Calculated properties

1. cubic ordered Si0.5Ge0.5 (#216), migration of the B interstitial, ordered zinc-blende, q=-1: r2SCAN migration energy (E_m) for three-dimensional transport 0.59 eV
2. tetragonal ordered Hg0.2Cd0.8O(110) surface (#87), HgO-terminated, with CdO beneath: r2SCAN work function 5.18 eV